- Si(111), with one F on each top Si atom, etch step F(g) → F (on the site's own Si), with none of the surface's bonds parted (the first reaction of F• near the Si-Si back bond of (*Si)3SiF), 1.15 nm² cell: HSE06-D3(BJ)//r²SCAN+rVV10 (remark: not checked against measurements; its electronic state is in doubt) reaction energy ΔE<sub>r</sub> from the isolated reactants to the product -3.11 eV